First-principles data

According to HSE06+D3(BJ), an O vacancy with 2 H atoms added near the interface between amorphous Al2O3 and monolayer WSe2 (in the amorphous Al2O3, 1.7 Å away from interface 1) (remark: one site in one model; this method missed its lab check) has an isotropic Al-27 hyperfine coupling of the atom with the most spin (charge state +1) of 993.9 MHz.

At the HSE level, the oxygen vacancy near the interface between Al2O3 and In-terminated InP(001) (5.8 Å into the amorphous Al2O3 from interface 2, the lower cation-terminated (001) face of InP against Al2O3, at a site bonded to 3 Al) (remark: one site in one model; this method missed its lab check) shows an isotropic Al-27 hyperfine coupling of the atom with the most spin (charge state +1) of 456.3 MHz.

According to HSE, an N vacancy with 2 H atoms added near the interface between Al2O3 and GaN(0001) (depth 0.9 Å in the GaN, N-polar (000-1) face against Al2O3, interface 2) (remark: one site in one model; the passivant doesn't stay bonded at the defect; the defect moves or rebonds away from this site; this method missed its lab check) has an isotropic Al-27 hyperfine coupling of the atom with the most spin (charge state +4) of 801.4 MHz.